Calculated properties

Ca6Pb2N in Fm-3m, #225 by r2SCAN -> mean Ca Bader volume 16.5 Å^3, mean Pb Bader volume 60.1 Å^3, mean N Bader volume 18.9 Å^3
Ni7AlP2 in I4/mmm by r2SCAN -> mean Ni Bader volume 11.8 Å^3, mean Al Bader volume 5.4 Å^3, mean P Bader volume 12.8 Å^3
IrPt3Sn4 in P2/m, #10 by r2SCAN -> mean Ir Bader volume 21.9 Å^3, mean Pt Bader volume 22.2 Å^3, mean Sn Bader volume 18.1 Å^3
Rb2Na2SiO4 in Pbca, #61 by r2SCAN -> mean Rb Bader volume 25.1 Å^3, mean Na Bader volume 9.1 Å^3, mean Si Bader volume 2.9 Å^3, mean O Bader volume 18.8 Å^3